Computed values

## C interstitial near the SiO2/4H-SiC(11-20) interface, 0.9 Å into the amorphous SiO2 from interface 1, bonded to 1 C + 2 Si at charge +2, bonded to 1 C + 2 Si at charge -2, Fermi level at the VBM of 4H-SiC, against graphite
r²SCAN results
remark: one site in one model; includes a wider rearrangement of the stack; the defect moves or rebonds away from this site; not converged with the cell's size; not checked against measurements
ΔE_f, charge state -2: 8.48 eV

## gas-phase dissociative ionization e⁻ + Si(O)HMe → Si(O)H⁺ (rearranged) + CH3 + 2 e⁻
PBE0-D3(BJ)//ωB97X-D3(BJ) results
remark: not checked against measurements
minimum energy thermochemically required for the reaction at 0 K: 9.88 eV

## α-cristobalite SiO2(101) with 4.9 single silanols per nm², etch step (*O)3Si(CF3) + H2O(g) → (*O)3Si(OH) + CHF3(g) (H2O replacing CF3), 1.63 nm² cell
HSE06-D3(BJ)//r²SCAN+rVV10 with a ωB97M-V cluster correction results
remark: not checked against measurements
E_ads = E(surface + reactant) − E(surface) − E(reactant): -0.54 eV
ΔE_rxn with reactants and products at infinite separation: -1.51 eV
reaction energy before product desorption (relative to isolated reactants): -1.78 eV
desorption energy of the gas-phase product: 0.28 eV

## amorphous oxide with a metal composition of In:Ga:Zn = 1:1:4, Zn atom (bonded to 4 O; 3.39 Å from the defect) at an O vacancy holding one H (charge +1; as H on metal; the missing O was bonded to 1 In, 1 Ga and 2 Zn; nearest metals Ga at 1.9 Å, Zn at 2.0 Å, In at 2.5 Å, Zn at 2.6 Å and Zn at 3.3 Å)
HSE06 on r²SCAN geometries results
remark: such values missed their lab check; a learned potential made the glass
QCC C_Q for Zn-67: 25.4 MHz

## β-Si3N4(0001) with a mixed termination of 6.0 OH nm⁻² and 6.0 NH nm⁻², etch step (*N)2(*NH)Si(OH) + HF(g) + H2O(g) → (*N)(*NH)SiF(OH) + *NH + H2O(g) (HF breaking the Si-N back bond (to *N), with H2O as the proton's relay), A_cell = 1.50 nm²
r²SCAN+rVV10 results
remark: the surface is metastable, as it has a lower form
outward dipole difference per cell, μ_final − μ_initial, between the surfaces after and before the step, with any gaseous product desorbed: 0.18 e Å

## Ruddlesden-Popper Sr2TiO4, (001) film at 0% biaxial strain, space group I4/mmm, the ideal Ruddlesden-Popper cell's axes a ≤ b
LDA results
remark: the same calculation in r2SCAN+rVV10 missed its lab check; r2SCAN+rVV10 missed a lab check of how strain shifts anatase's soft mode
a-axis soft-mode frequency: 138 cm⁻¹
soft-mode wavenumber along b: 138 cm⁻¹
soft-mode wavenumber along c: 224 cm⁻¹
fraction of the a-axis ionic permittivity due to the soft mode: 0.72
relative contribution of the soft mode to the lattice dielectric constant along b: 0.72
c-axis soft-mode contribution normalized to the c-axis ionic dielectric constant: 0.31

## first transition state in the aqueous cleavage of the Ge-Ge bond of Ge(OH)3-GeH3 (a cluster model of germanium) by water, 3 further explicit waters, in pure water, associative path; at this point: Ge-O forms and 2 H transfers
B3LYP-D4/C-PCM results
length of the Ge–Ge bond to the leaving group: 2.446 angstrom
imag. freq. (abs. value): 724 cm⁻¹
d(Ge–O) of the forming bond: 1.980 angstrom
∠(forming bond, bond to LG): 91 °

## gaseous GaH2(OiPr), name: dihydrido(isopropoxo)gallium
ωB97X-D3(BJ) results
ZPE: 3.056 eV